Simulation summary

[DFT (PBE)] IrCu [P-6m2], (11-20) surface, 5.3 Å film (remark: doubtful: it includes the strain energy of another functional's geometry): surface energy = 2.2 J/m^2
[DFT (PBEsol)] monoclinic HfO2 [P21/c], (010) surface, 5.2 Å film: surface energy = 2.7 J/m^2
[PET-OMAD-S+D3(BJ) (machine-learned potential)] Ga2AlPAs2 [P3m1], (11-20) surface, 7.9 Å film: surface energy = 1.0 J/m^2
[r2SCAN+rVV10] (110)-oriented EuB6 surface [Pm-3m, cubic], d_slab = 5.8 Å (remark: doubtful: it includes the strain energy of another functional's geometry): surface energy = 3.3 J/m^2
[DFT (PBEsol)] (110)-oriented Nb2RhGa surface [Pmmm, orthorhombic], d_slab = 11.6 Å: surface energy = 2.0 J/m^2
[SevenNet-l3i5 (machine-learned potential)] (11-20)-oriented BaHgO2 surface [R-3m, rhombohedral], d_slab = 4.2 Å: surface energy = 0.3 J/m^2
[PET-OMat-S (machine-learned potential)] (110)-oriented tetragonal AgInS2 surface, d_slab = 6.3 Å: surface energy = 0.3 J/m^2
[SevenNet-0 (machine-learned potential)] (010)-oriented CoNiSi2 surface [Pmc2_1, orthorhombic], d_slab = 17.3 Å: surface energy = 2.7 J/m^2
[r2SCAN meta-GGA] (11-20)-oriented RuNiAl6 surface [P-6m2, hexagonal], d_slab = 8.4 Å (remark: doubtful: it includes the strain energy of another functional's geometry): surface energy = 1.3 J/m^2
[DFT (PBEsol)] TaNbC2 [C2/m], (010) surface, 6.3 Å film: surface energy = 3.5 J/m^2
[DFT (PBEsol)] (010)-oriented FeNiB2 surface [P2_1/m, monoclinic], d_slab = 9.0 Å (remark: doubtful): surface energy = 3.3 J/m^2
[optB88-vdW] (110)-oriented NaS2 surface [I-42d, tetragonal], d_slab = 6.9 Å (remark: doubtful: it includes the strain energy of another functional's geometry): surface energy = 0.5 J/m^2